{"formula": "purple gold", "sg": "Fm-3m", "case": "rhodium substituting for aluminum", "xc": "DFT (r2SCAN)", "remark": "not checked against measurements", "solution energy of Rh relative to bulk Rh and bulk Al [eV]": 1.15}
{"formula": "RuTi", "sg": "Pm-3m", "case": "Ta on Ru's site", "xc": "RPBE on r2SCAN geometries", "remark": "not checked against measurements", "solution energy of Ta relative to bulk Ta and bulk Ru [eV]": 1.85}
{"formula": "platinum dialuminide", "sg": "Fm-3m", "case": "tungsten substituting for platinum, element-rich limits at μ_i = μ_i(pure element) or where a vacancy formation energy reaches zero, other compounds neglected", "xc": "PBEsol on r2SCAN geometries", "remark": "not checked against measurements", "heat of solution of bulk tungsten at the Pt-rich limit [eV]": 4.98, "heat of solution of bulk tungsten at the Al-rich limit [eV]": 2.38}
{"formula": "ruthenium aluminide", "sg": "Pm-3m", "case": "gallium substituting for ruthenium", "xc": "PBEsol on r2SCAN geometries", "remark": "not checked against measurements", "solution energy of Ga relative to bulk Ga and bulk Ru [eV]": 0.40}
{"formula": "RhSi", "sg": "Pnma", "case": "interstitial Cd", "xc": "DFT (r2SCAN)", "remark": "not checked against measurements; it pushes an atom of Rh off its site", "heat of solution of Cd from bulk cadmium [eV]": 4.09}
{"formula": "nickel disilicide", "sg": "Fm-3m", "case": "N at a vacancy trap on the Si sublattice, 3 Si and 1 Ni around the N atom, energy to form the vacancy counted, N2 gas as the N source, removed Si placed in a pure Si reservoir", "xc": "RPBE on rescaled r2SCAN geometries", "remark": "not checked against measurements", "solution energy without ZPE correction [eV]": 2.25, "ZPE-corrected solution energy (ZPE from r2SCAN) [eV]": 2.29}
{"formula": "TiSi2", "sg": "Cmcm", "case": "Os on Si's site, the lowest of the inequivalent sites", "xc": "RPBE on r2SCAN geometries", "remark": "not checked against measurements", "solution energy of Os relative to bulk Os and bulk Si [eV]": 0.45}
{"formula": "a-SiOₓ with x = 1.75 and one extra Rh atom", "case": "net charge +2, Fermi energy at midgap, cell average over ground-state sites", "xc": "HSE06 on r2SCAN geometries", "remark": "not checked against measurements; the glass is a bond-switching model", "incorporation energy relative to an isolated Rh atom [eV]": 0.90}
{"formula": "zirconium disilicide", "sg": "Cmcm", "case": "cadmium substituting for silicon, most favorable crystallographically distinct site, rich conditions limited only by the pure elements or spontaneous vacancies, no other intermetallics or compounds included", "xc": "PBEsol on r2SCAN geometries", "remark": "not checked against measurements", "heat of solution of bulk cadmium at the Zr-rich limit [eV]": -0.29, "heat of solution of bulk cadmium at the Si-rich limit [eV]": 0.85}
{"formula": "added Sn atom in a-Zr2Al2O7", "case": "net charge +4, Fermi energy at midgap, cell average over ground-state sites", "xc": "HSE06 on r2SCAN geometries", "remark": "not checked against measurements; a learned potential made the glass", "incorporation energy relative to an isolated Sn atom [eV]": -2.35}
{"formula": "pentatitanium trisilicide", "sg": "P6_3/mcm", "case": "iron substituting for silicon", "xc": "DFT (r2SCAN)", "remark": "not checked against measurements", "solution energy of Fe relative to bulk Fe and bulk Si [eV]": 2.62}
{"formula": "dinickel silicide", "sg": "Pnma", "case": "ruthenium substituting for nickel, energetically preferred site among the inequivalent ones", "xc": "PBEsol on r2SCAN geometries", "remark": "not checked against measurements", "solution energy of Ru relative to bulk Ru and bulk Ni [eV]": 0.22}
{"formula": "ZrSiO4 (amorphous)", "case": "one N2 molecule, at the minimum-energy site of one simulation cell, centre 2.61 Å from the closest atom of the guest-free glass, closest contact N···O = 2.65 Å", "xc": "r2SCAN on r2SCAN+rVV10 geometries", "remark": "not checked against measurements; a learned potential made the glass", "insertion energy (from the gas phase, negative when bound) [eV]": 0.09}
{"formula": "ScAl", "sg": "Pm-3m", "case": "lithium substituting for scandium, element-rich limits at μ_i = μ_i(pure element) or where a vacancy formation energy reaches zero, other compounds neglected", "xc": "RPBE on r2SCAN geometries", "remark": "not checked against measurements", "heat of solution of bulk lithium at the Sc-rich limit [eV]": 0.44, "heat of solution of bulk lithium at the Al-rich limit [eV]": -0.43}
{"formula": "Nb4N3", "sg": "I4/mmm", "case": "Li on Nb's site, the lowest of the inequivalent sites, rich limits set by the pure elements or spontaneous vacancies, ignoring other compounds", "xc": "DFT (r2SCAN)", "remark": "not checked against measurements", "heat of solution of bulk lithium at the Nb-rich limit [eV]": -0.03, "heat of solution of bulk lithium at the N-rich limit [eV]": -1.66}
{"formula": "vanadium mononitride", "sg": "P-6m2", "case": "gold substituting for vanadium, element-rich limits at μ_i = μ_i(pure element) or where a vacancy formation energy reaches zero, other compounds neglected", "xc": "DFT (r2SCAN)", "remark": "not checked against measurements", "heat of solution of bulk gold at the V-rich limit [eV]": 7.82, "heat of solution of bulk gold at the N-rich limit [eV]": 5.12}